| crystal | case | method | remark | ¹⁷O quadrupolar coupling constant C_Q [MHz] | quadrupolar asymmetry |
|---|---|---|---|---|---|
| reduced-density amorphous InGaZnO$_4$ (ρ = 5.24 g cm⁻³) | O atom (bonded to 2 Ga and 1 Zn; 2.80 Å from the defect) at an O vacancy holding one H (charge +1; as H on metal; the missing O was bonded to 2 In and 1 Ga; nearest metals Ga at 1.8 Å, In at 2.3 Å, In at 2.4 Å, Ga at 3.3 Å and In at 3.4 Å) | DFT (r2SCAN) | such values missed their lab check; a learned potential made the glass | 5.42 | 0.35 |